With r²SCAN, we obtain for Ag-for-Si substitution at the (110) twin interface in MnP-type NiSi (substituting for Si 3.3 Å from the boundary plane, one solute atom per 0.68 nm²) (remark: not checked against measurements) an E$_{seg}$ vs. substitutional solute in bulk NiSi (E$_{seg}$ < 0: segregation favored) of 0.02 eV.